DFT results

formula	case	theory	remark	result
adsorbate-free Si(001)-(2x1)	band of the antisymmetric deformation of CH3 bonded to Si (2 modes per cell) at the reacting site after the step SiH3CH3(g) → SiH2CH3* + H* (at the two atoms of one dimer (bare Si and bare Ge)), 2.4 nm² surface cell	PBEsol	the product may have lower forms	harmonic wavenumber (intensity-weighted mean) 1373 cm-1
a-SiO2 (4.1 OH/nm²)	band of the torsion of OH bonded to Si (one mode per cell) at the reacting site before the step O-SiHCl2* + H2O → O-SiHCl(OH)* + HCl (earlier: SiHCl3 binds at O-H and loses Cl as HCl), 1.5 nm² surface cell	PBEsol	such values missed their lab check in r2SCAN+rVV10; one small patch, and a learned potential made the glass; less sure, as it couples to atoms that were held	harmonic wavenumber 603 cm-1
(0001) face of beta-Si3N4 carrying 6.0 NH2 sites and 6.0 NH sites per nm²	band of the twist of NH2 bonded to Mo and Si (mixed with the wag of NH2 bonded to Mo and Si; one mode per cell) at the reacting site after the step Mo(CO)6 → Mo(CO)5* + CO, 1.5 nm² surface cell	PBEsol	such values missed their lab check in r2SCAN+rVV10; the product may have lower forms	harmonic wavenumber 1089 cm-1
hydroxylated monoclinic HfO2(-111) with terminal and bridging OH densities of 2.3 and 2.3 nm⁻² respectively	band of the rock of CH3 bonded to Si (the highest in wavenumber of 3 such; 3 modes per cell) at the reacting site after the step O-H* + SiMe3(NMe2) → O-SiMe3* + HNMe2, 1.3 nm² surface cell	r²SCAN+rVV10	such values missed their lab check in r2SCAN+rVV10; the product may have lower forms	harmonic wavenumber (intensity-weighted mean) 846 cm-1; harmonic wavenumber with D in place of H 735 cm-1
H-covered Ge(001)-2×1	band of the twist of GeH2 bonded to two Ge (mixed with the wag of GeH2 bonded to two Ge; 2 modes per cell) at the reacting site before the step H* + H* → H2(g) (with both atoms from the first of two neighbouring top atoms that aren't dimerised (GeH-H and GeH-H); each site atom also has an outer H), 2.6 nm² cell	PBEsol	-	harmonic wavenumber (intensity-weighted mean) 544 cm-1
hydroxylated α-Al2O3(0001) with a bridging OH density of 15.3 nm⁻²	band of the bend of CH bonded to two C and Hf (mixed with the bend of OH bonded to two Al; the 6th highest in wavenumber of 8 such; one mode per cell) at the reacting site after the step O-H* + Hf(MeCp)2Me(OMe) → O-Hf(MeCp)2(OMe)* + CH4, 1.4 nm² surface cell	PBEsol	such values missed their lab check in r2SCAN+rVV10; the product may have lower forms	harmonic wavenumber 873 cm-1
4H-SiC	substitutional Ti impurity at the Si site next to H at an interstitial site, 4H polytype, charge +1, Cs symmetry, local vibrational mode: the highest of 2, mainly a stretch of C-H	PBEsol at r²SCAN's lattice	rough, as the stretch pulls hard on its neighbours	harmonic wavenumber 3002 cm-1